Simulation summary

Calculations on a selenium atom occupying a chlorine lattice site in KCl (potassium chloride) (substituted fraction x = 1/16) with revPBE yield a net spin moment of the cell of 1 μB and a largest spin moment on one atom of 0.946 μB. Calculations on Ge substituting for Sb (site 1 of 2) in a sheet of Bi2Sb2S3Te3 (1 in 4) with DFT (PBE) (remark: doubtful: the moment doesn't fit the electron count, so bands are partly filled on this k-mesh) yield a net spin moment of the cell of 0.778 μB and a largest spin moment on one atom of 0.122 μB. Calculations on Ge substituting for Al (4-fold site) in θ-Al2O3 (C2/m) (12.5% Ge) with PBE+D3(BJ) yield a net spin moment of the cell of 0.975 μB and a largest spin moment on one atom of 0.338 μB. Calculations on a neutral vacant antimony site (site 1 of 4) in a sheet of Bi2 Sb4 Te9 (30-site supercell) with DFT (PBEsol) (remark: doubtful: the moment doesn't fit the electron count, so bands are partly filled on this k-mesh) yield a net spin moment of the cell of 0.603 μB and a largest spin moment on one atom of 0.096 μB. With revPBE, we obtain for a neutral tantalum-on-lithium antisite in LiNbO3-type lithium tantalate (40-site supercell) a net spin moment of the cell of 2 μB and a largest spin moment on one atom of 0.709 μB. With DFT (PBEsol), we obtain for a neutral rhodium-on-manganese antisite in Mn1 O4 Rh2 (Fd-3m) (28-site supercell) a net spin moment of the cell of 1.998 μB and a largest spin moment on one atom of 4.146 μB. With r2SCAN meta-GGA, we obtain for a neutral vacant nitrogen site (next to 3 Al and 1 In) in Al1 In2 N3 (P3m1) (24-site supercell) (remark: doubtful: the moment doesn't fit the electron count, so bands are partly filled on this k-mesh) a net spin moment of the cell of 0.749 μB and a largest spin moment on one atom of 0.035 μB. With r2SCAN+D3(BJ), we obtain for a bismuth atom occupying a tin lattice site in As2 K2 Sn1 (C2/c) (substituted fraction x = 1/6) a net spin moment of the cell of 1 μB and a largest spin moment on one atom of 0.105 μB. Calculations on a neutral vacant gallium site in hexagonal gallium phosphide (36-site supercell) with DFT (PBEsol) (remark: doubtful) yield a net spin moment of the cell of 0.267 μB and a largest spin moment on one atom of 0.048 μB. With DFT (PBEsol), we obtain for a nitrogen atom occupying an oxygen lattice site (1-fold site) in tetragonal lead titanate (P4mm) (biaxial ε_∥ = +0.5% on (001), 16.7% N) (remark: doubtful: the moment doesn't fit the electron count, so bands are partly filled on this k-mesh) a net spin moment of the cell of 0.680 μB and a largest spin moment on one atom of 0.179 μB. Calculations on a carbon atom occupying a nitrogen lattice site (site 3 of 4) in ordered ZnSn0.5Ge0.5N2 (Pc) (12.5% C-doped) with DFT (PBEsol) (remark: doubtful: the moment doesn't fit the electron count, so bands are partly filled on this k-mesh) yield a net spin moment of the cell of 0.754 μB and a largest spin moment on one atom of 0.123 μB. Calculations on a nitrogen atom occupying an oxygen lattice site (next to 2 Nb) in Ba2FeNbO6 (barium iron niobate) (P4/mmm) (8.33% N-doped) with HSE06 hybrid DFT yield a net spin moment of the cell of 9 μB and a largest spin moment on one atom of 4.012 μB. With vdW-DF-C09, we obtain for Nb substituting for Ti (site 1 of 2) in TiSiC2 (P3m1) (1 in 8) (remark: doubtful) a net spin moment of the cell of 0.002 μB and a largest spin moment on one atom of 0.000 μB. Calculations on a sulfur atom occupying a phosphorus lattice site (next to 4 Ga) in As1 Ga2 In1 P2 (P3m1) (substituted fraction x = 1/8) with LAK (remark: doubtful) yield a net spin moment of the cell of 0.444 μB and a largest spin moment on one atom of 0.050 μB. Calculations on a neutral As vacancy (site 4 of 6) in AlB5As6 (Pm) (24-atom cell) with DFT (PBEsol) (remark: doubtful: the moment doesn't fit the electron count, so bands are partly filled on this k-mesh) yield a net spin moment of the cell of 0.554 μB and a largest spin moment on one atom of 0.056 μB. With optB88-vdW, we obtain for a neutral Cr vacancy in KCrS2 (R-3m) (28-atom cell) a net spin moment of the cell of 15 μB and a largest spin moment on one atom of 2.621 μB. With DFT-LDA, we obtain for a neutral vacant aluminum site in ordered Ga0.5Al0.5N (P3m1) (36-site supercell) (remark: doubtful: the moment doesn't fit the electron count, so bands are partly filled on this k-mesh) a net spin moment of the cell of 1.724 μB and a largest spin moment on one atom of 0.335 μB. Calculations on W substituting for Nb in InNbO4 (P2/c) (1 in 4) with MS2 yield a net spin moment of the cell of 1 μB and a largest spin moment on one atom of 0.593 μB. With DFT (PBE), we obtain for Mg substituting for Li in ilmenite-type LiNbO3 (R-3) (1 in 8) a net spin moment of the cell of 0.999 μB and a largest spin moment on one atom of 0.122 μB. Calculations on a neutral bismuth-on-zirconium antisite in half-Heusler ZrCoBi (48-site supercell) with RPBE (remark: doubtful: the moment doesn't fit the electron count, so bands are partly filled on this k-mesh) yield a net spin moment of the cell of 0.525 μB and a largest spin moment on one atom of 0.119 μB. With revPBE+D3(BJ), we obtain for a neutral Cd vacancy in a sheet of CdF2 (36-atom cell) a net spin moment of the cell of 2 μB and a largest spin moment on one atom of 0.157 μB. Calculations on a silver atom occupying a germanium lattice site in α-PbO2-type germanium dioxide (12.5% Ag-doped) with PBE+D3 yield a net spin moment of the cell of 1 μB and a largest spin moment on one atom of 0.338 μB. With PBE+D3(BJ), we obtain for a neutral vacant bismuth site in Bi1 Sb1 Te3 (R3m) (35-site supercell) (remark: doubtful) a net spin moment of the cell of 0.092 μB and a largest spin moment on one atom of 0.006 μB. With r2SCAN meta-GGA, we obtain for a neutral vacant oxygen site in ordered BaZr0.5Ti0.5O3 (Fm-3m) (40-site supercell) (remark: doubtful: the moment doesn't fit the electron count, so bands are partly filled on this k-mesh) a net spin moment of the cell of 1.333 μB and a largest spin moment on one atom of 0.171 μB.